Calculated properties

formula, symmetry, system, method, remark, result
YScSb, P4/nmm, "(100) surface, 4.3 Å film", r²SCAN+SOC, -, workfunction 3.4 eV
CaO₃, -, "thin (010)-oriented layer, about 9 Å thick, with S for the outermost O", v2-sregTM, -, computed smallest direct gap 2.371 eV
(0 1 0)-oriented In₄AlP₂As₃ surface, #8, 8.4 Å film, HISS, -, EA 3.7 eV
Ru₃Rh, #187, "Co-for-Rh substitution (site 2 of 2), 11.1% Co", HISS, doubtful, total spin magnetic moment of the cell 2.103 Bohr magnetons
TiRh, Cmcm, -, GGA-PBEsol, -, DOS within ~0.2 eV of E_F 0.639 states/eV per atom
(1 0 0)-oriented AgPSe surface, #62, 18.4 Å film, HISS+SOC, doubtful, EA 4.5 eV
VPt₂Pd₆, #69, -, PET-OMat-S (machine-learned potential), -, formation enthalpy -0.2 eV atom⁻¹
(1 0 0)-oriented MnFeHfSi₂ surface, #119, 5.5 Å film, GGA-PBEsol, -, mean NN distance 2.361 Å; film thickness measured between the outermost atomic centers 4.059 Å; min. internuclear distance 2.202 Å